First-principles data

Q: What does PBEsol give for RhPt8Al2 (C2/m)?
A: The N(E) within ~0.4 eV of E_F is 0.841 states/eV per atom.

Task: estimate the LDA result for the neutral Ti vacancy (next to 4 Mo and 10 Ti) in Ti₄Mo (#2) (30-atom supercell).
Answer: N(E) within ~0.4 eV of E_F 1.417 states/eV per atom

Q: What does BEEF-vdW give for a Sb dopant on a S site (site 1 of 4) in 6R-TaS₂ (site fraction 1/16) (remark: doubtful: the cells may differ in a second way, such as a distortion that only some of them made, so their differences needn't come from the stated change)?
A: The N(E) within ~0.4 eV of E_F is 0.552 states/eV per atom.

Q: What does HISS give for Co₂Ru₄Ge₂Si (#38)?
A: The N(E) within ~0.4 eV of E_F is 0.338 states/eV per atom, the spin polarization around the Fermi energy is -19.57 % and the maximum local spin moment is 2.169 μ_B.

Q: What does PBEsol give for the neutral F vacancy (site 1 of 2) in CsPd₂F₅ (#15) (32-atom supercell)?
A: The N(E) within ~0.4 eV of E_F is 0.356 states/eV per atom.

Task: estimate the HSE06 result for a Zn dopant on an Au site (site 1 of 5) in Au₅In₉Sn (#8) (site fraction 1/15).
Answer: N(E) within ~0.4 eV of E_F 0.302 states/eV per atom

Task: estimate the r2SCAN result for the neutral Ti vacancy (site 2 of 3) in Ti₅O (#15) (36-atom supercell).
Answer: N(E) within ~0.4 eV of E_F 0.812 states/eV per atom

Task: estimate the LDA result for A15 V₃Ir (#223).
Answer: N(E) within ~0.4 eV of E_F 0.873 states/eV per atom

Task: estimate the optB88-vdW result for a neutral Ir-on-Pt antisite defect in La₈RuIrPt₂ (#10) (24-atom supercell).
Answer: N(E) within ~0.4 eV of E_F 0.981 states/eV per atom

Q: What does PBEsol give for the neutral Si vacancy (6-fold site) in Hf₂Ni₂Si₃ (#11) (28-atom supercell)?
A: The N(E) within ~0.4 eV of E_F is 0.452 states/eV per atom.

Task: estimate the r2SCAN result for a Ta dopant on an Y site (13-fold site) in Y₄Ir₃Au (#123) (x_Ta = 12.5%).
Answer: N(E) within ~0.4 eV of E_F 0.560 states/eV per atom

Q: What does HSE12s give for a neutral vanadium-on-Nb antisite defect in Nb₂V₅Mo₅ (#12) (36-atom supercell)?
A: The N(E) within ~0.4 eV of E_F is 0.754 states/eV per atom.